Calculated properties

When the neutral point defect Pd_Ni in WPdNi2Ge2 (tungsten palladium nickel germanide) (space group P4mm, No. 99) (24-atom host supercell, chemical potentials taken from the elemental phases) is calculated with DFT-PBEsol, the defect formation energy is 0.36 eV.